First-principles data

Y2TeSe (P4mm), (110) surface plane, d_slab = 11.6 Å by PET-OMAD-S (machine-learned potential) (remark: doubtful) → surface energy 0.32 J/m²
Sc6C2Bi3 (I4/mmm), (101) surface, 8.7 Å film by PET-OMat-S (machine-learned potential) → surface energy 0.81 J/m²
Mg2La3Au3Sn (Amm2), (010) surface plane, d_slab = 6.5 Å by hybrid DFT (HSE06) (remark: doubtful: it includes the strain energy of another functional's geometry) → surface energy 1.09 J/m²
CaAu2In2 (I4/mmm), (100) surface plane, d_slab = 6.5 Å by rMS-RPBEl (remark: doubtful: it includes the strain energy of another functional's geometry) → surface energy 0.69 J/m²
Nb2RuTe4 (C2/m), (110) surface plane, d_slab = 7.1 Å by hybrid DFT (HSE06) (remark: doubtful: it includes the strain energy of another functional's geometry) → surface energy 0.65 J/m²
TlHBr2 (I4/mcm), (100) surface plane, d_slab = 7.3 Å by DFT (r2SCAN) → surface energy 0.08 J/m²
L12 YbIn3, (111) surface plane, d_slab = 13.2 Å by r2SCAN+SOC → surface energy 0.77 J/m²
CuGe2As3 (Cc), (010) surface plane, d_slab = 11.9 Å by vdW-DF2 (remark: doubtful: it includes the strain energy of another functional's geometry) → surface energy 0.62 J/m²
La2NTe (P4/nmm), (001) surface, 9.3 Å film by WC → surface energy 0.44 J/m²
Hf3TaFe4 (P4/mmm), (110) surface, 8.7 Å film by DFT (r2SCAN) → surface energy 2.26 J/m²
Sr2ZrO4 (Pbam), (010) surface plane, d_slab = 10.2 Å by r2SCAN+rVV10 → surface energy 1.43 J/m²
InBi3Te4 (I4/mmm), (100) surface plane, d_slab = 12.8 Å by DFT-PBEsol → surface energy 0.25 J/m²
Ag3SiTe4 (Pmn2_1), (110) surface plane, d_slab = 11.3 Å by r2SCAN+SOC (remark: doubtful: it includes the strain energy of another functional's geometry) → surface energy 0.18 J/m²
Ir4PtAl5 (P4/mmm), (110) surface plane, d_slab = 8.3 Å by hybrid DFT (HSE06) (remark: doubtful: it includes the strain energy of another functional's geometry) → surface energy 2.25 J/m²
Zn5SSe2Te2 (I-4m2), (100) surface plane, d_slab = 4.1 Å by DFT (r2SCAN) → surface energy 0.31 J/m²
Ti3TaMo8 (Immm), (001) surface, 9.5 Å film by SG4 → surface energy 3.98 J/m²
NiGe4 (P4/nbm), (101) surface plane, d_slab = 7.6 Å by DFT (r2SCAN) (remark: doubtful) → surface energy 0.53 J/m²
Fe2Pd3Ni (C2/m), (100) surface, 15.8 Å film by BEEF-vdW (remark: doubtful: it includes the strain energy of another functional's geometry) → surface energy 1.69 J/m²
Rh5Zn4Si (P4/mmm), (110) surface plane, d_slab = 8.3 Å by hybrid DFT (HSE06) (remark: doubtful: it includes the strain energy of another functional's geometry) → surface energy 1.80 J/m²
CaCo2Si2N (I4/mmm), (100) surface plane, d_slab = 7.4 Å by DFT (r2SCAN) → surface energy 1.97 J/m²
CdSn4Te5 (I4/m), (100) surface plane, d_slab = 14.8 Å by DFT-PBEsol → surface energy 0.31 J/m²
RuPd2NiGe2 (P42/nmc), (100) surface, 7.3 Å film by DFT (r2SCAN) → surface energy 1.57 J/m²
Hf3C2 (R-3m), (11-20) surface plane, d_slab = 6.5 Å by PET-OMAD-S (machine-learned potential) → surface energy 2.81 J/m²
LiRhSe2 (P-3m1), (10-10) surface, 6.5 Å film by N12 → surface energy 0.67 J/m²